r2SCAN+rVV10 gives orthorhombic Ho₃AlC₃ [Pmma, No. 51] (remark: 4f moments left out) a magnetization M of 0.00 μ_B/atom.